Simulation summary

When SrMo2Si2C [P4/mmm, No. 123] (+3.6% shear strain between [100] and [001]) is calculated with PBEsol+DMFT, the largest lasting moment of a d shell in the paramagnet is 0.184 μB, the largest instantaneous moment of a d shell is 1.725 μB and the mass enhancement of the quasiparticles is 1.150. When La2RuZn3 intermetallic [R-3m, No. 166] is calculated with PBEsol, the calculated band gap is 0.00 eV. We ran r²SCAN on CsGaTe2 (cesium gallium telluride) [P-1, No. 2] and found that its bulk modulus is 11 GPa. When Cu2InGaTe4 (copper indium gallium telluride) [I-4, No. 82] (+2.25% biaxial strain in the (110) plane, other dimensions held) is calculated with r²SCAN, the lowest optical phonon at the zone centre (negative if imaginary) is 57.13 cm⁻¹. When SrCuGe (strontium copper germanide) [P6_3/mmc, No. 194] is calculated with LDA, the volume is 22.1 Å³ per atom. We ran LDA+U on KLiZnTe2 [P3m1] (remark: doubtful) and found that its static dielectric constant is 9.7. When K2YO6I [Fm-3m, No. 225] (+3% biaxial strain in the (001) plane) is calculated with HSE06 (remark: without LO-TO splitting), the highest zone-center phonon is 783 cm⁻¹. We ran HSE12 on VS [P-6m2] and found that its calculated band gap is 0.00 eV. We ran DD-PBE0 on LiZrPtIn intermetallic [F-43m, No. 216] (+1% biaxial strain in the (001) plane) and found that its calculated smallest direct gap is 1.778 eV. When BeMg3S3Se [R3m, No. 160] is calculated with PET-OMat-S (machine-learned potential), the volume is 21.8 Å³ per atom. When YCuInGa4 intermetallic [P4/mmm, No. 123] is calculated with HSE06, the calculated band gap is 0.00 eV. When TaSe2 (tantalum selenide) [P6_3/mmc, No. 194] is calculated with r²SCAN, the density is 7.312 g/cm³, the mean distance to the nearest neighbour is 2.597 Å, the lattice constant a is 3.508 Å, the lattice constant c is 14.45 Å and the mean distance from the Ta site to its 6 nearest neighbours is 2.597 Å. When it is measured, the density is 8.669 g/cm³ (2H) and a = 3.437 Å (2H). When V4InSiC2 [P-6m2] (on the lattice of V4InGaC2) is calculated with PBEsol, the density of states within about 0.2 eV of the Fermi level is 0.610 states/eV per atom. We ran r²SCAN on InGa4P5 (indium gallium phosphide) [R3m, No. 160] (remark: doubtful) and found that its lattice thermal conductivity along the c axis at 300 K is 28.82 W/(m K). We ran HSE06 on Ag2CuSbO4 [P1, No. 1] (remark: doubtful) and found that its calculated smallest direct gap is 0.972 eV. We ran r²SCAN on Li2Hg2PSb [R3m, No. 160] and found that its bulk modulus is 48 GPa.